Q: What does r²SCAN+U give for Y3GaO6 (space group P-1)?
A: The ΔHf is -3.4 eV per atom.

Task: estimate the r²SCAN+rVV10 result for Y2BiO5 (space group P-1).
Answer: V/N 14 Å³/atom